{"compound": "CaCoF5", "space_group": "C2/c", "method": "optB86b-vdW", "remark": "not the ground state", "largest local spin magnetic moment μ_spin [μB]": 3.113}
{"compound": "HgSnSe", "space_group": "P3m1", "system": "(11-20) surface, 10.3 Å film", "method": "LDA", "CBM depth below vacuum [eV]": 3.94}
{"compound": "monoclinic VInO4", "space_group": "C2/m", "system": "point defect Pb_In (site 1 of 2), substituted fraction x = 1/4", "method": "AM05", "theoretical largest energy gap near the Fermi level [eV]": 1.718, "theoretical energy gap between occupied and unoccupied states [eV]": 0.091}
{"compound": "Rb2Hg2SnI4", "space_group": "I4/mmm", "system": "(101) surface, 12.5 Å film", "method": "HSE06", "CBM depth below vacuum [eV]": 3.84}
{"compound": "Mn7YO12", "space_group": "Im-3", "system": "neutral point defect V_Mn (4-fold site), 40-atom supercell", "method": "r2SCAN", "remark": "not the ground state", "DOS near EF (about ±0.4 eV) [states/eV per atom]": 0.173, "spin polarization near EF [%]": 99.96, "net magnetic moment of the simulation cell (spin only) [μB]": 49, "largest local spin magnetic moment μ_spin [μB]": 3.654}
{"compound": "Sn2Pb3S4Se", "space_group": "I4mm", "system": "(100)-oriented surface, film 8.3 angstroms in thickness", "method": "HISS+SOC", "remark": "doubtful: the cells may differ in a second way, such as a distortion that only some of them made, so their differences needn't come from the stated change", "theoretical bandgap [eV]": 1.27}
{"compound": "Ga4AlInPAs5", "space_group": "Cm", "method": "r2SCAN", "hole effective mass mh* harmonically averaged over directions [m_e]": 0.155, "mixing energy relative to InAl5PAs5 and InGa5PAs5 in the Cm structure [meV atom⁻¹]": -0.113}
{"compound": "fergusonite LuNbO4", "space_group": "C2/c", "system": "Cd substituting for Lu, 1 in 4", "method": "r2SCAN", "substitution energy [eV]": 9.05}